Calculated properties

r2SCAN+rVV10 run on hydroxylated α-Al2O3(0001), with 5.1 terminal OH and 5.1 bridging OH per nm², etch step *Al + *OH + HF(g) → *Al-F + H2O(g) (HF turning OH into H2O), 1.37 nm² cell finished: TS Bader partial charge on the reacting Al atom = 2.59 e, TS Bader partial charge on the reacting O atom = -1.36 e, TS Bader partial charge on the reacting F atom = -0.80 e, TS Bader partial charge on the reacting H atom = 0.68 e